formula & symmetry & system & method & remark & isotropic ²⁹Si hyperfine parameter A_iso [MHz] & axial component b of the ²⁹Si hyperfine tensor (A∥ = a + 2b) [MHz] \\
\hline
4H-SiC & P6₃mc & (F_C–As_Si) defect complex, 4H polytype, charge +1, spin 1/2, on the hexagonal site of Si and the quasi-cubic site of C, about C1 symmetry, nucleus: Si with 4 C at 1.88 to 1.89 Å, 2.94 Å from the atom with the most spin & HSE06 & the isotropic part lacks core polarization & -38.9 & -2.12 \\